First-principles data

With r2SCAN, we obtain for rhombohedral Mo$_6$Sr$_8$O$_{21}$ (space group R3, #146) (without spin polarization) a calculated density of 5.81 g cm⁻³, an E$_{coh}$ of 5.71 eV atom⁻¹ and a DOS at the Fermi level of 0.308 per eV per atom.
Calculations on orthorhombic AuZnF$_3$ (space group Pmmm, #47) with r2SCAN yield a calculated density of 6.56 g cm⁻³, a decomposition energy ΔE$_d$ (compound minus competing phases) of 146 meV atom⁻¹ and an E$_{coh}$ of 3.24 eV atom⁻¹.
Calculations on trigonal SiO$_2$ (space group P3$_1$21, #152) with r2SCAN+rVV10 yield a calculated density of 2.71 g cm⁻³, a decomposition energy ΔE$_d$ (compound minus competing phases) of -378 meV atom⁻¹ and an E$_{coh}$ of 6.56 eV atom⁻¹. As measured, SiO2 (P3121) has a density of 2.649 g/cm³ (low-temperature quartz) and a cohesive energy of 6.27 eV per atom (quartz).
Calculations on Au6AlSi (space group C2) with r2SCAN yield a calculated density of 14.63 g cm⁻³, a decomposition energy ΔE$_d$ (compound minus competing phases) of 59 meV atom⁻¹, an E$_{coh}$ of 3.68 eV atom⁻¹ and a DOS at the Fermi level of 0.23 per eV per atom.
Calculations on Y3N (space group P3m1) with r2SCAN yield a calculated density of 4.90 g cm⁻³, an E$_{coh}$ of 5.24 eV atom⁻¹ and a DOS at the Fermi level of 0.46 per eV per atom.
Calculations on cubic GaV$_6$Ti (space group F4$_1$32, #210) with r2SCAN yield a calculated density of 6.27 g cm⁻³, a decomposition energy ΔE$_d$ (compound minus competing phases) of 71 meV atom⁻¹, an E$_{coh}$ of 4.53 eV atom⁻¹ and a DOS at the Fermi level of 1.06 per eV per atom.
Calculations on rhombohedral AlC (space group R$\bar{3}$m, #166) with r2SCAN+rVV10 yield a calculated density of 2.81 g cm⁻³, a decomposition energy ΔE$_d$ (compound minus competing phases) of 112 meV atom⁻¹ and an E$_{coh}$ of 5.81 eV atom⁻¹.
Calculations on MnAl2VSe5 (space group P3m1) with r2SCAN yield a calculated density of 4.43 g cm⁻³ and an E$_{coh}$ of 4.08 eV atom⁻¹.
Calculations on orthorhombic Al$_2$Ga$_4$Te$_3$S$_3$ (space group Cmc2$_1$, #36) with r2SCAN+rVV10 yield a calculated density of 4.29 g cm⁻³, a decomposition energy ΔE$_d$ (compound minus competing phases) of 84 meV atom⁻¹ and an E$_{coh}$ of 3.67 eV atom⁻¹.
With r2SCAN+rVV10, we obtain for CrTeAt (space group I41md) a calculated density of 7.03 g cm⁻³ and a decomposition energy ΔE$_d$ (compound minus competing phases) of 17 meV atom⁻¹.
Calculations on half-Heusler PtScSb with r2SCAN yield a calculated density of 9.38 g cm⁻³, a decomposition energy ΔE$_d$ (compound minus competing phases) of -265 meV atom⁻¹ and an E$_{coh}$ of 5.37 eV atom⁻¹.
Calculations on monoclinic ScFe$_3$O$_6$ (space group Cm, #8) with r2SCAN+U yield a calculated density of 4.41 g cm⁻³ and a decomposition energy ΔE$_d$ (compound minus competing phases) of 57 meV atom⁻¹.